Computed values

Formula & Case & Method & Remark & ⁶⁷Zn quadrupole coupling constant (C_Q) [MHz] \\
\hline
In-Ga-Zn oxide (amorphous, 2:1:2 metal atomic ratio) & Zn atom (bonded to 4 O; 3.19 Å from the defect) at an O vacancy (charge +2; the missing O was bonded to 1 In, 1 Ga and 2 Zn; nearest metals Ga at 2.1 Å, Zn at 2.4 Å, In at 2.6 Å, Zn at 2.8 Å and In at 3.1 Å) & LAK on r2SCAN geometries & such values missed their lab check; a learned potential made the glass; includes a lasting rearrangement of the glass; the sign means little, as η is near 1 & -21.2 \\
amorphous In-Ga-Zn oxide (In:Ga:Zn = 2:1:3) & Zn atom (bonded to 5 O at 1.92 to 2.40 Å), defect-free, quenched sample 6 & r2SCAN with semicore states & such values missed their lab check; a learned potential made the glass; the sign means little, as η is near 1 & -22.5 \\